Computed values

Task: estimate the HSE06 ΔSCF on r2SCAN geometries result for the (V_O–N_O) defect complex in zircon-type hafnium silicate (charge +1, atom: Hf with 6 O at 2.03 to 2.27 Å and 1 N at 2.15 Å, 2.2 Å from the defect) (remark: such values missed their lab check, which had only other elements; the frozen core may make Hf's shifts 10 to 20% too large).
Answer: Hf 4f core-level shift relative to the perfect crystal -0.01 eV

Q: What does harmonic transition-state theory on rev-vdW-DF2 give for the reaction CHCHCHCHC(CH)O* → CHCHCHCHC(C)O* + H* on Ir(211) (remark: this method missed its lab check on barriers)?
A: The log10 of the forward rate constant in s⁻¹ at 200 °C is 3.8, the log10 of the forward rate constant in s⁻¹ at 300 °C is 5.5, the log10 of the forward rate constant in s⁻¹ at 400 °C is 6.7 and the log10 kb (s⁻¹ per site, unit coverages) at 300 °C is 2.2.

Q: What does HSE06 give for an adatom of O on free-standing monolayer 1T-HfS2 (remark: the same atoms are lower as another defect; such sites, shapes and spins missed their lab check)?
A: The d_min(O–Hf) in charge state -2 is 1.76 Å, the Δz of O above the outermost atomic plane (q = -2) is 1.43 Å and the QB(O) at q = -2 is -1.05 e.

Q: What does HSE06 on r2SCAN geometries give for a Ga atom (neighbours O at 1.79, 1.85, 1.88 and 1.90 Å; nearest metal Zn at 3.05 Å; 7.38 Å from the defect) at an O vacancy holding one H (charge 0; as H on metal; the missing O was bonded to 2 Ga and 2 Zn; nearest metals Zn at 1.7 Å, Ga at 2.1 Å, Zn at 2.4 Å, Ga at 2.5 Å and Ga at 3.5 Å) in amorphous Ga-Zn oxide (Ga:Zn = 2:1) (remark: not checked against measurements; a learned potential made the glass; this method's Ga and In couplings were 30 to 70% too small in two measured radicals; the isotropic part lacks core polarization; this form is never the stable one in HSE06)?
A: The isotropic hyperfine coupling a_iso of gallium-69 is 91.0 MHz, the principal value of A(⁶⁹Ga) with the smallest magnitude is 87.0 MHz, the principal ⁶⁹Ga HFCC (middle in magnitude) is 88.0 MHz and the gallium-69 principal hyperfine parameter A of largest magnitude is 98.0 MHz.

Task: estimate the PBE0-D3(BJ)//ωB97X-D3(BJ) result for gaseous [CuF]2 (name: copper monofluoride dimer) (remark: the double hybrid and the other functionals disagree).
Answer: first vertical ionization energy 9.21 eV

Q: What does HSE06 + Boltzmann transport with a constant mean free path give for orthorhombic Y3Pd2Si3 [Cmcm] (r²SCAN geometry, a < b < c setting) (remark: the same calculation in r2SCAN missed its lab check; so anisotropic that a polycrystal's value can lie far from the mean)?
A: The low-field ordinary Hall constant at 295 K for a field applied along the a direction (positive if hole-like) is -3.26 ×10⁻¹⁰ m³/C, the ordinary Hall coefficient R0 at 295 K in a weak field parallel to b (negative for electron-like carriers) is 12.1 ×10⁻¹⁰ m³/C, the ordinary Hall resistivity per unit field ρH/B at 295 K for weak B along c (negative for electron-like conduction) is 8.23 ×10⁻¹⁰ m³/C and the ordinary ⟨RH⟩ (295 K, B → 0, orientation average) is 5.70 ×10⁻¹⁰ m³/C.

Q: What does r²SCAN give for diffusion of the Cu_Ca-V_Ca complex in cubic calcium fluoride [Fm-3m] (path: the lowest for long-range travel, charge -2) (remark: not checked against measurements)?
A: The Em is 1.85 eV.

Task: estimate the r²SCAN result for wurtzite AlN with Lu on 8.33% of the cation sites ((0001) film at -3% biaxial strain, one quasi-random Al44Lu4N48 cell) (remark: the same calculation in r2SCAN+rVV10 missed its lab check).
Answer: thickness-mode electromechanical coupling coefficient kt² 3.1 %

Q: What does ωB97M-V//ωB97X-D3(BJ) give for gaseous SiH2(NEtMe) (name: (ethylmethylamido)dihydridosilicon)?
A: The energy change on structural relaxation of the cation after vertical ionization is -0.87 eV and the anion relaxation energy (E_relaxed − E_neutral geometry) is -0.71 eV.

Task: estimate the PBE0-D3(BJ)//ωB97X-D3(BJ) result for the gas-phase dissociative electron attachment e⁻ + Ni(MeCp)H → Ni(MeCp) + H⁻ (remark: not checked against measurements).
Answer: minimum energy thermochemically required for the reaction at 0 K 2.29 eV

Q: What does transition-state theory on HSE06-D3(BJ)//r2SCAN+rVV10 give for the reaction In(CH3)3(g) + H* → In(CH3)2* + CH4(g) (exchange with a surface group; the molecule's C atom bonds to the surface group's H atom, and the rest of the molecule stays on the surface) at a surface Ga atom on H-covered GaN(0001) surface (three-quarters of the surface atoms H-terminated, A = 1.05 nm² per cell) (remark: not checked against measurements; other bonds change too)?
A: The log10 r (r in s⁻¹ per free site), from the gas phase at 1 Torr and 700 °C is -3.8, the log10 r (r in s⁻¹ per free site), from the gas phase at 1 Torr and 900 °C is -3.1 and the log10 r (r in s⁻¹ per free site), from the gas phase at 1 Torr and 1100 °C is -2.5.

Q: What does GGA-PBEsol give for the Mo-terminated A15 Mo3Al(001) / 7 atomic planes of N-terminated rock-salt TiN(111) / Mo-terminated A15 Mo3Al(001) junction (bottom-up, matched 3:10:3 in-plane cells, ≤ 3.1% lattice strain, aligned close-packed directions) (remark: the same calculation in r2SCAN missed its lab check; an idealized interface; a lower structure may exist)?
A: The work of adhesion between the TiN and the upper Mo3Al is 4.52 J/m^2.

Task: estimate the HSE06 ΔSCF result for a Ge atom (bonded to 2 O at 1.83 to 1.85 Å and 1 Ge at 2.64 Å; 0.0 Å from the defect's centre; 1.5 Å into the amorphous GeO2 from the interface) at a Ge dangling bond (backed by two O and one Ge) (charge -1; 1.5 Å into the amorphous GeO2 from the interface) in a stack of GeO2 on Ge(001) (model 2) (remark: atoms' shifts narrowly missed their lab check; one small model of the interface; includes this model's interface dipole).
Answer: Ge 2p CLS vs. the average BE inside defect-free Ge -0.61 eV

Q: What does r2SCAN-D4/SMD//B3LYP-D4 with no outer waters give for the aqueous conversion of [In(C2H3O2)2(H2O)4]⁺ (octahedral, singlet, ligand bound by 2 carboxyl O) to [In(C2H3O2)2(H2O)3]⁺ (pentagonal bipyramidal, singlet, ligand bound by 4 carboxyl O) (balanced by liquid water; ligand, in any protonation state: acetate) (remark: not checked against measurements)?
A: The ΔG° at 25 °C is -11.6 kJ mol⁻¹.

Task: estimate the harmonic transition-state theory on rev-vdW-DF2 result for CH3CH(C)CH3* dissociation to CH3C(C)CH3* + H* on the CoAl(110) surface exposing both Al and Co (remark: this method missed its lab check on barriers).
Answer: log10 of the forward rate constant in s⁻¹ at 200 °C 7.9, log10 of the forward rate constant in s⁻¹ at 300 °C 8.8, log10 of the forward rate constant in s⁻¹ at 400 °C 9.4 and log10 kb (s⁻¹ per site, unit coverages) at 300 °C 5.2

Task: estimate the r2SCAN+rVV10 result for one CO molecule in H-containing amorphous SiOCN (11 at.% H, simulated as Si40O40N18C10H14) (at one cell's bottleneck, in a ring of 11 Si, 1 C, 3 N and 7 O atoms, centred 2.24 Å from the nearest atom of the undisturbed glass, closest contact C to H 2.34 Å, at the transition state) (remark: the glass is a bond-switching model; for the intact gas, which may also react with the glass).
Answer: ω_harm of the guest (highest mode, fixed host) 2150 cm-1, harmonic wavenumber ν̃ of the 2nd highest guest mode in a rigid glass matrix 220 cm-1, rigid-host harmonic frequency ω of guest mode 3 (in descending order of frequency) 200 cm-1, 4th highest guest harmonic frequency in the frozen-host approximation 170 cm-1 and 5th highest guest harmonic frequency in the frozen-host approximation 130 cm-1

Q: What does rev-vdW-DF2 give for clean C54-TiSi2(001) with adsorbed SOCl2 (coverage 0.64 per nm², reacted: split into S (on Si and Ti), O (on Si and Ti) and 2 × Cl (on Ti), 1 S-O and 2 S-Cl bonds opened) (remark: the thin slab distorts; the surface is metastable, as it has a lower form)?
A: The shortest interfacial O-Ti bond, adsorbate O to substrate Ti is 1.88 Å.

Task: estimate the rev-vdW-DF2//r2SCAN+rVV10 result for the removal of one surface atom as LaF3(g) on surface-hydroxylated hexagonal La2O3(0001) with a rearranged, OH-bearing structure, after replacement of 10.0 × 10¹⁴ OH/cm² with F (surface area of 1.20 nm² per cell) (remark: not checked against measurements; a rebuilt layer, which a real surface needn't reach; an upper bound).
Answer: lowest-energy removal cost among the sites examined, any ligands taken off the surface 5.53 eV

Q: What does ωB97M-V//r2SCAN+rVV10 give for the reaction Zn(NMe3)* + NMe3(g) → Zn(NMe3)2* at a top Zn atom (originally bonded to 4 F and 1 O) on fluorinated wurtzite ZnO(10-10), with 11.9 F per nm² (1.34 nm² cell) (remark: not checked against measurements; a state may be metastable; the surface is metastable, as it has a lower form)?
A: The ligand uptake energy (negative = exothermic) is -1.35 eV.

Task: estimate the HSE06 result for N substituting for O together with added H near the amorphous SiO2/amorphous InGaZnO4 interface (structural model 2) (1.5 Å deep in a-InGaZnO4, measured from interface 1) (remark: one site in one model; the passivant doesn't stay bonded at the defect).
Answer: net magnetic moment (spin only) in charge state +1 1 μ_B and highest Hirshfeld atomic spin density, on N, q = +1 0.82 μ_B

Q: What does HSE06 at r2SCAN's lattice give for Mg on Si's site next to P on Si's site in α-quartz SiO2 [P3221] (charge -1, C1 symmetry)?
A: The d_min(P–O) at the defect is 1.466 Å.

Q: What does BEEF-vdW on rescaled rev-vdW-DF2 geometries give for Cl/Al3Ta(110) (Al-terminated surface) (1.4 Cl atoms per nm², energetically preferred site) (remark: the same calculation in rev-vdW-DF2 missed its lab check on pure metals)?
A: The adsorption energy (Cl taken from gaseous HCl minus ½ H2, negative if exothermic) is -1.53 eV.

Q: What does PBE0-D3(BJ) give for the gas-phase reaction Rh(acac)3 → Rh(acac)2 + acac (acac: acetylacetonato) (remark: not checked against measurements)?
A: The bond dissociation energy at 298 K (as an enthalpy) is 276.4 kJ mol⁻¹ and the entropy of reaction at 298 K and 1 bar is 236 J/(mol K).

Task: estimate the r²SCAN result for cleavage along the (100) plane of tetragonal molybdenum disilicide [I4/mmm] (C11b crystal, both fracture surfaces (Mo+Si)-terminated, layer spacing 1.60 Å at the cleavage plane).
Answer: broken-bond density 47.9 per nm² and longitudinal elastic constant normal to the plane 422 GPa